Compound & System & Functional & Remark & Result \\
\hline
structurally rearranged model of a-Si₃N₄ with F and NH species & one impact of a neutral 15 eV Ar atom, normal incidence aimed 1.77 Å from H and 1.30 Å from N, the first 0.7 Å above the top and the second at the top, slab at 0 K, at F_max on the projectile & r2SCAN molecular dynamics & one trajectory, not a mean; a learned potential made the glass & force on the bombarding species 11.9 eV/Å; instantaneous distance of the projectile from the nearest nitrogen atom 2.03 Å; depth of the projectile relative to the highest host atom (positive below, negative above) -0.42 Å; E_kin,proj 3.26 eV \\
p(2×2)-reconstructed clean Si(100) with buckled dimers & one impact of a neutral 50 eV Ar atom, normal incidence, impact parameter 1.31 Å to Si (0.7 Å below the top) and 0.90 Å to another Si (1.4 Å below the top), slab at 0 K, at the instant of peak force on the projectile & r2SCAN molecular dynamics & one trajectory, not a mean & force on the bombarding species 44.9 eV/Å; instantaneous distance of the projectile from the nearest silicon atom 1.46 Å; E_kin,proj 16.05 eV \\
α-cristobalite SiO₂(101) with 4.9 single silanols per nm², after adding 2.5 HCl per nm² & one impact of a neutral 25 eV Ar atom, incident along the normal, on a line that passes 1.64 Å from O 0.3 Å below the top and 1.97 Å from H at the top, slab at 0 K, at the moment of the greatest force on the projectile & r2SCAN molecular dynamics & one trajectory, not a mean & force on the bombarding species 26.4 eV/Å; instantaneous distance of the projectile from the nearest silicon atom 1.71 Å; depth of the projectile relative to the highest host atom (positive below, negative above) 1.31 Å \\